DFT results

r2SCAN predicts that Pb on Ge's site in GeSi3 in P-4m2 (an ordered alloy) (remark: may be far off, from a poor partition) has a Bader charge of the Pb atom (defect charge 0) of -0.14 e.

r2SCAN predicts that Pb at the Zn position in OZn has a Bader charge of the Pb atom (defect charge +2) of 1.94 e, a Bader charge of the Pb atom (defect charge +1) of 1.59 e and a Bader charge of the Pb atom (defect charge 0) of 1.31 e.

r2SCAN gives substitutional Pb in diamond (C) a Bader charge of the Pb atom (defect charge +1) of 1.40 e and a Bader charge of the Pb atom (defect charge 0) of 1.36 e.

r2SCAN predicts that Pb at the Hf position in o-HfO2 in Pca21, #29 (remark: this charge state isn't settled) has a Bader charge of the Pb atom (defect charge +2) of 2.19 e.

r2SCAN predicts that Pb at the Si position in alpha-N4Si3 in P31c, #159 (6c site, 4-fold coordinated by nitrogen, average site–N distance 1.74 Å) has a Bader charge of the Pb atom (defect charge 0) of 1.84 e and a Bader charge of the Pb atom (defect charge -2) of 1.15 e.

r2SCAN gives Pb at the In position in GaInO4Zn in R3m, #160 (remark: this charge state isn't settled) a Bader charge of the Pb atom (defect charge +1) of 2.14 e and a Bader charge of the Pb atom (defect charge -1) of 1.38 e.

r2SCAN+rVV10 predicts that Pb at the B position in hexagonal BN has a Bader charge of the Pb atom (defect charge +1) of 1.76 e and a Bader charge of the Pb atom (defect charge -1) of 1.12 e.